Crystal; Method; States at the Fermi level per eV per atom of its element (Mn 3d); States at the Fermi level per eV per atom of its element (Zn 3d)
zeta-MnZn13; DFT (r2SCAN); 0.47; 0.005